First-principles data

r²SCAN gives Au on N's site in Ta4N3 [I4/mmm] (vacancy-ordered rock-salt structure, the lowest of the inequivalent sites) (remark: not checked against measurements; the ideal crystal is unstable in this method) a solution energy (against bulk Au and N2) of 8.16 eV.
RPBE on rescaled r2SCAN geometries gives interstitial Cl in Nb [Im-3m] (most stable site, Cl next to 6 Nb, Cl taken from HCl with release of H2) (remark: not checked against measurements) a solution energy (without zero-point energy) of 2.32 eV and a solution energy (with zero-point energy from r2SCAN) of 2.34 eV.
RPBE on r2SCAN geometries predicts that Si on Nb's site in NbAl3 [I4/mmm] (remark: not checked against measurements) has a solution energy (against bulk Si and bulk Nb) of 3.76 eV.
PBEsol on r2SCAN geometries predicts that a Zn_Ti center in tetragonal dititanium nitride [#136] (rich limits set by the pure elements or spontaneous vacancies, ignoring other compounds) (remark: not checked against measurements) has a solution energy (Ti-rich, Zn from bulk Zn) of 3.22 eV and a solution energy (N-rich, Zn from bulk Zn) of 1.01 eV.
PBEsol on rescaled r2SCAN geometries predicts that one Cl atom captured by the O monovacancy in tetragonal iridium(IV) oxide [#136] (Cl next to 3 Ir and 5 O, including the vacancy's formation, Cl taken from HCl with release of H2, removed O referred to the pure element) (remark: not checked against measurements) has a solution energy (without zero-point energy) of 4.04 eV and a solution energy (with zero-point energy from r2SCAN) of 4.07 eV.
RPBE on r2SCAN geometries gives Be on B's site in ZrB2 [P6/mmm] (rich limits set by the pure elements or spontaneous vacancies, ignoring other compounds) (remark: not checked against measurements; may not be converged with the cell's size) a solution energy (Zr-rich, Be from bulk Be) of -0.67 eV and a solution energy (B-rich, Be from bulk Be) of 0.83 eV.
r2SCAN+rVV10 on rescaled r2SCAN geometries predicts that an I_i center in hexagonal tantalum(III) nitride [#187] (most stable site, I takes a site of N and pushes that atom out, I next to 4 N and 6 Ta, host N displaced off the lattice sites, I taken from HI with release of H2) (remark: not checked against measurements; the small cell strains the interstitial, raising its energy) has a solution energy (without zero-point energy) of 16.04 eV and a solution energy (with zero-point energy from r2SCAN) of 16.08 eV.
r²SCAN gives Sn on Si's site in Pd2Si [P-62m] (the lowest of the inequivalent sites) (remark: not checked against measurements) a solution energy (against bulk Sn and bulk Si) of 0.37 eV.
PBEsol on rescaled r2SCAN geometries predicts that one B atom captured by the Si monovacancy in orthorhombic titanium disilicide [#63] (the lowest of the inequivalent Si sites, B next to 2 Si and 6 Ti, including the vacancy's formation, B taken from α-rhombohedral B, removed Si referred to the pure element) (remark: not checked against measurements) has a solution energy (without zero-point energy) of 0.57 eV.
optB86b-vdW on r2SCAN geometries gives a Ca_Os center in hexagonal osmium [#194] (remark: not checked against measurements) a solution energy (against bulk Ca) of 2.98 eV.
optB86b-vdW on r2SCAN geometries predicts that a Cr_Ru center in tetragonal Al3Ru2 [#139] (rich limits set by the pure elements or spontaneous vacancies, ignoring other compounds) (remark: not checked against measurements) has a solution energy (Ru-rich, Cr from bulk Cr) of 1.54 eV and a solution energy (Al-rich, Cr from bulk Cr) of -0.13 eV.
RPBE on r2SCAN geometries gives a Mn_B center in hexagonal hafnium diboride [#191] (remark: not checked against measurements; may not be converged with the cell's size) a solution energy (against bulk Mn and bulk B) of 4.82 eV.
RPBE on r2SCAN geometries gives a Pd_N center in hexagonal niobium(III) nitride [#187] (rich limits set by the pure elements or spontaneous vacancies, ignoring other compounds) (remark: not checked against measurements) a solution energy (Nb-rich, Pd from bulk Pd) of 6.43 eV and a solution energy (N-rich, Pd from bulk Pd) of 8.34 eV.
RPBE on rescaled r2SCAN geometries gives one F atom captured by the Si monovacancy in cubic nickel disilicide [#225] (F next to 1 Si and 1 Ni, including the vacancy's formation, F taken from HF with release of H2, removed Si referred to the pure element) (remark: not checked against measurements) a solution energy (without zero-point energy) of 2.07 eV and a solution energy (with zero-point energy from r2SCAN) of 2.03 eV.
PBEsol on r2SCAN geometries predicts that a Hf_Ru center in cubic ruthenium monoaluminide [#221] (remark: not checked against measurements) has a solution energy (against bulk Hf and bulk Ru) of 0.39 eV.
optB86b-vdW on r2SCAN geometries predicts that Bi substituting for Al in Ni2Al3 [P-3m1] (the lowest of the inequivalent sites) (remark: not checked against measurements) has a solution energy (against bulk Bi and bulk Al) of 1.95 eV.
r2SCAN+rVV10 on rescaled r2SCAN geometries gives a Br_i center in cubic platinum [#225] (most stable site, Br next to 4 Pt, Br taken from HBr with release of H2) (remark: not checked against measurements; run without spin, though r2SCAN would give the crystal moments; the small cell strains the interstitial, raising its energy) a solution energy (without zero-point energy) of 7.30 eV and a solution energy (with zero-point energy from r2SCAN) of 7.32 eV.
PBEsol on r2SCAN geometries gives a Sb_Si center in hexagonal titanium carbosilicide [#194] (remark: not checked against measurements) a solution energy (against bulk Sb and bulk Si) of 0.37 eV.
r²SCAN predicts that Cd on C's site in HfC [Fm-3m] (rich limits set by the pure elements or spontaneous vacancies, ignoring other compounds) (remark: not checked against measurements) has a solution energy (Hf-rich, Cd from bulk Cd) of 4.70 eV and a solution energy (C-rich, Cd from bulk Cd) of 6.15 eV.
PBEsol on rescaled r2SCAN geometries gives one B atom captured by the Si monovacancy in hexagonal tantalum disilicide [#180] (B next to 7 Si and 5 Ta, including the vacancy's formation, B taken from B2H6 with release of H2, removed Si referred to the pure element) (remark: not checked against measurements) a solution energy (without zero-point energy) of 1.61 eV and a solution energy (with zero-point energy from r2SCAN) of 1.23 eV.
RPBE on r2SCAN geometries gives Bi on C's site in TiC [Fm-3m] (remark: not checked against measurements) a solution energy (against bulk Bi and diamond) of 7.97 eV.
r²SCAN predicts that a Cd_N center in tetragonal N2TaTi [#141] (an ordered alloy) (remark: not checked against measurements) has a solution energy (against bulk Cd and N2) of 9.94 eV.
PBEsol on r2SCAN geometries gives vanadium incorporated on the Ti sublattice in tetragonal titanium trialuminide [#139] (rich limits set by the pure elements or spontaneous vacancies, ignoring other compounds) (remark: not checked against measurements) a solution energy (Ti-rich, V from bulk V) of 0.54 eV and a solution energy (Al-rich, V from bulk V) of -1.08 eV.
PBE0-D3(BJ) on r2SCAN+rVV10 geometries predicts that one Ne atom in amorphous InGaZnO4 (at one cell's lowest site, centred 2.53 Å from the nearest atom of the undisturbed glass, closest contact Ne to O 2.62 Å) (remark: not checked against measurements; a learned potential made the glass) has a solution energy (from the free gas, negative if bound) of 0.18 eV.
r²SCAN gives an extra Ni atom in amorphous Ta2O5 (charge +3, Fermi level at mid-gap, mean over cells' lowest sites) (remark: not checked against measurements; a learned potential made the glass) a solution energy (against bulk Ni) of 0.65 eV and a solution energy (against a free Ni atom) of -3.94 eV.
rev-vdW-DF2 on r2SCAN+rVV10 geometries gives one HF molecule in amorphous phase of GeO2 (at one cell's lowest site, centred 2.43 Å from the nearest atom of the undisturbed glass, closest contact H to O 1.50 Å) (remark: not checked against measurements; a learned potential made the glass) a solution energy (from the free gas, negative if bound) of -0.50 eV.
PBEsol on r2SCAN geometries predicts that an Ir_W center in tetragonal tungsten silicide [#139] (rich limits set by the pure elements or spontaneous vacancies, ignoring other compounds) (remark: not checked against measurements; may not be converged with the cell's size) has a solution energy (W-rich, Ir from bulk Ir) of 1.22 eV and a solution energy (Si-rich, Ir from bulk Ir) of -0.12 eV.
PBEsol on rescaled r2SCAN geometries gives a C_i center in cubic tungsten mononitride [#221] (most stable site, C next to 6 W, C taken from CH4 with release of H2) (remark: not checked against measurements) a solution energy (without zero-point energy) of 1.48 eV and a solution energy (with zero-point energy from r2SCAN) of 0.95 eV.
PBEsol on r2SCAN geometries gives an additional hafnium atom in the amorphous Si3N4 matrix (charge +2, Fermi level at mid-gap, mean over cells' lowest sites) (remark: not checked against measurements; a learned potential made the glass; the guest binds to a flaw of the glass in some cells) a solution energy (against bulk Hf) of 0.29 eV and a solution energy (against a free Hf atom) of -6.77 eV.
RPBE on r2SCAN geometries gives a Pt_N center in tetragonal dimolybdenum nitride [#141] (remark: not checked against measurements; the host's order may not be its lowest; the perfect host can distort, which makes this less sure) a solution energy (against bulk Pt and N2) of 5.11 eV.
r²SCAN predicts that a Ta_Al center in cubic gold dialuminide [#225] (remark: not checked against measurements) has a solution energy (against bulk Ta and bulk Al) of 1.91 eV.
r²SCAN gives an extra Ir atom in amorphous Si4O5N2 (charge +2, Fermi level at mid-gap, mean over cells' lowest sites) (remark: not checked against measurements; a learned potential made the glass) a solution energy (against bulk Ir) of 6.04 eV and a solution energy (against a free Ir atom) of -1.06 eV.